[LDA] Al4PtCo2 (R3m, rhombohedral), R3m configuration, 50% heteroatomic pairs (remark: doubtful: it includes the strain energy of another functional's geometry): energy per atom referenced to the R-3m-ordered phase with 100% unlike pairs = -40.14 meV per atom
[vdW-DF-cx] TiW2Mo4Al (R-3m), R-3m order with 50% unlike pairs (remark: doubtful: it includes the strain energy of another functional's geometry): energy per atom referenced to the R-3m-ordered phase with 100% unlike pairs = 32.20 meV per atom
[SevenNet-l3i5 (machine-learned potential)] AlRu4Nb2Ti (R3m, rhombohedral), R3m configuration, 50% heteroatomic pairs: energy per atom referenced to the R-3m-ordered phase with 100% unlike pairs = 48.10 meV per atom